Calculated properties

* Gd2I5 (P21/m): r²SCAN+rVV10 per-atom electron population of the occupied Gd(5d) states 2.0, per-atom electron population of the occupied Gd(4f) states 7.0, barycentre of the filled part of the Gd 4f band referenced to the valence band edge E_v -6.53 eV, per-atom electron population of the occupied I(5p) states 5.2, barycentre of the filled part of the I 5p band referenced to the valence band edge E_v -3.76 eV
* Sc5RhPd2 (Pbam): r2SCAN meta-GGA per-atom electron population of the occupied Sc(3d) states 1.8, occupied Sc 3d band centre relative to E_F -1.89 eV, per-atom electron population of the occupied Rh(4d) states 8.4, occupied Rh 4d band centre relative to E_F -2.97 eV, per-atom electron population of the occupied Pd(4d) states 9.3, occupied Pd 4d band centre relative to E_F -3.65 eV
* Ba2V2TeO10 (Pbca): r2SCAN meta-GGA per-atom electron population of the occupied Ba(5p) states 5.9, barycentre of the filled part of the Ba 5p band referenced to the valence band edge E_v -9.96 eV, per-atom electron population of the occupied V(3d) states 2.9, barycentre of the filled part of the V 3d band referenced to the valence band edge E_v -3.01 eV, per-atom electron population of the occupied Te(5s) states 0.7, barycentre of the filled part of the Te 5s band referenced to the valence band edge E_v -8.74 eV
* Na3Cd2OsO6 (C2/m): r2SCAN meta-GGA per-atom electron population of the occupied Cd(4d) states 9.9, barycentre of the filled part of the Cd 4d band referenced to the valence band edge E_v -7.52 eV, per-atom electron population of the occupied Os(5d) states 5.3, barycentre of the filled part of the Os 5d band referenced to the valence band edge E_v -4.10 eV, per-atom electron population of the occupied O(2p) states 5.1, barycentre of the filled part of the O 2p band referenced to the valence band edge E_v -3.17 eV
* Sc5Ni2 (C2/c): r2SCAN meta-GGA per-atom electron population of the occupied Sc(3d) states 1.9, occupied Sc 3d band centre relative to E_F -1.38 eV, per-atom electron population of the occupied Ni(3d) states 8.8, occupied Ni 3d band centre relative to E_F -2.34 eV
* MnNiCuIn (F-43m): r2SCAN meta-GGA per-atom electron population of the occupied In(5s) states 1.3, occupied In 5s band centre relative to E_F -6.75 eV, per-atom electron population of the occupied In(5p) states 2.9, occupied In 5p band centre relative to E_F -3.57 eV
* C8H10N2O4 (P-1): r²SCAN+rVV10 per-atom electron population of the occupied C(2p) states 2.6, barycentre of the filled part of the C 2p band referenced to the valence band edge E_v -4.97 eV, per-atom electron population of the occupied H(1s) states 0.6, barycentre of the filled part of the H 1s band referenced to the valence band edge E_v -5.91 eV, per-atom electron population of the occupied O(2p) states 4.7, barycentre of the filled part of the O 2p band referenced to the valence band edge E_v -3.06 eV
* ZrPd3Au4 (Immm): r2SCAN meta-GGA per-atom electron population of the occupied Zr(4d) states 2.8, occupied Zr 4d band centre relative to E_F -3.43 eV, per-atom electron population of the occupied Pd(4d) states 9.3, occupied Pd 4d band centre relative to E_F -3.02 eV, per-atom electron population of the occupied Au(5d) states 9.7, occupied Au 5d band centre relative to E_F -4.43 eV
* CoPd2Sn6 (P21/c): r2SCAN meta-GGA per-atom electron population of the occupied Co(3d) states 8.0, occupied Co 3d band centre relative to E_F -1.81 eV, per-atom electron population of the occupied Pd(4d) states 9.3, occupied Pd 4d band centre relative to E_F -3.56 eV, per-atom electron population of the occupied Sn(5s) states 1.5, occupied Sn 5s band centre relative to E_F -7.14 eV
* LaCuGe (P-6m2): r2SCAN meta-GGA per-atom electron population of the occupied Ge(4s) states 1.4, occupied Ge 4s band centre relative to E_F -8.46 eV, per-atom electron population of the occupied Ge(4p) states 3.3, occupied Ge 4p band centre relative to E_F -2.16 eV
* CeSi2 (cerium disilicide) (I41/amd): r2SCAN meta-GGA per-atom electron population of the occupied Ce(5d) states 2.4, occupied Ce 5d band centre relative to E_F -2.84 eV, per-atom electron population of the occupied Ce(4f) states 1.1, occupied Ce 4f band centre relative to E_F -0.41 eV, per-atom electron population of the occupied Si(3p) states 2.7, occupied Si 3p band centre relative to E_F -3.89 eV
* (NH4)3P3O6N3H3·H2O (P21): r²SCAN+rVV10 per-atom electron population of the occupied P(3p) states 1.3, barycentre of the filled part of the P 3p band referenced to the valence band edge E_v -5.53 eV, per-atom electron population of the occupied O(2p) states 5.0, barycentre of the filled part of the O 2p band referenced to the valence band edge E_v -2.60 eV, per-atom electron population of the occupied N(2p) states 4.4, barycentre of the filled part of the N 2p band referenced to the valence band edge E_v -5.64 eV